Calculated properties

Task: estimate the r2SCAN+rVV10 result for non-polar orthorhombic (Pbcn) HfO2 with uncompensated vacancies on 1.56% of the O sites (stress-free, Hf32O63 cell).
Answer: mean qB(Hf) 2.70 e and mean qB(O) -1.37 e

Q: What does r2SCAN+rVV10 give for non-polar orthorhombic (Pbcn) Hf0.5Zr0.5O2 (clamped to the polar phase's (111) plane at +3% biaxial strain, in its own lowest orientation, one quasi-random Hf16Zr16O64 cell)?
A: The mean qB(Hf) is 2.74 e, the mean qB(Zr) is 2.70 e and the mean qB(O) is -1.36 e.

Q: What does r2SCAN+rVV10 give for polar orthorhombic (Pca21) Hf0.25Zr0.75O2 with uncompensated vacancies on 4.69% of the O sites (stress-free, one quasi-random Zr24Hf8O61 cell)?
A: The mean qB(Hf) is 2.71 e, the mean qB(Zr) is 2.54 e and the mean qB(O) is -1.35 e.

Task: estimate the r2SCAN+rVV10 result for antipolar o-Hf0.5Zr0.5O2 (Pbca) with uncompensated V_O on 1.56% of O sites (σ = 0, single SQS configuration, Hf16Zr16O63).
Answer: mean qB(Hf) 2.73 e, mean qB(Zr) 2.61 e and mean qB(O) -1.36 e

Task: estimate the r2SCAN+rVV10 result for monoclinic (P21/c) HfO2 (clamped to the polar phase's (011) plane at -2% biaxial strain, in its own lowest orientation).
Answer: mean qB(Hf) 2.73 e and mean qB(O) -1.37 e

Task: estimate the r2SCAN+rVV10 result for N-doped m-HfO2 (P21/c), 3.12% of anion sites substituted, with 1.56% compensating O vacancies (variable-cell relaxation to zero stress, Hf32O61N2 supercell).
Answer: mean qB(Hf) 2.71 e, mean qB(N) -1.76 e and mean qB(O) -1.36 e

Q: What does r2SCAN+rVV10 give for HfO2 in the polar orthorhombic (Pca2₁) phase with anion-site N (9.38%) and compensating vacancies on 4.69% of the O sites (variable-cell relaxation to zero stress, Hf32O55N6 supercell)?
A: The mean qB(Hf) is 2.69 e, the mean qB(O) is -1.37 e and the mean qB(N) is -1.78 e.

Task: estimate the r2SCAN+rVV10 result for tetragonal Hf0.25Zr0.75O2 in P42/nmc with non-compensating O vacancies at 1.56% of the O sites (σ = 0, single SQS configuration, Zr24Hf8O63).
Answer: mean qB(Hf) 2.74 e, mean qB(Zr) 2.65 e and mean qB(O) -1.36 e

Q: What does r2SCAN+rVV10 give for tetragonal (P42/nmc) Hf0.5Zr0.5O2 with S on 6.25% of the anion sites (σ = 0, single SQS configuration, Hf16Zr16O60S4) (remark: the tetragonal cell is distorted, and is tetragonal only on average)?
A: The mean qB(Hf) is 2.70 e, the mean qB(Zr) is 2.65 e, the mean qB(O) is -1.35 e and the mean qB(S) is -1.14 e.

Task: estimate the r2SCAN+rVV10 result for tetragonal (P42/nmc) Hf0.5Zr0.5O2 with N on 1.56% of the anion sites and F on 1.56% of the anion sites (σ = 0, single SQS configuration, Hf16Zr16O62NF).
Answer: mean qB(Hf) 2.73 e, mean qB(Zr) 2.69 e, mean qB(O) -1.36 e, mean qB(F) -0.82 e and mean qB(N) -1.74 e

Q: What does r2SCAN+rVV10 give for antipolar o-Hf0.25Zr0.75O2 (Pbca) with uncompensated V_O on 3.12% of O sites (σ = 0, single SQS configuration, Zr24Hf8O62)?
A: The mean qB(Hf) is 2.73 e, the mean qB(Zr) is 2.59 e and the mean qB(O) is -1.35 e.

Q: What does r2SCAN+rVV10 give for tetragonal (P42/nmc) HfO2 with N on 3.12% of the anion sites and F on 3.12% of the anion sites (variable-cell relaxation to zero stress, Hf32O60N2F2 supercell) (remark: the tetragonal cell is distorted, and is tetragonal only on average)?
A: The mean qB(Hf) is 2.73 e, the mean qB(O) is -1.37 e, the mean qB(N) is -1.76 e and the mean qB(F) is -0.81 e.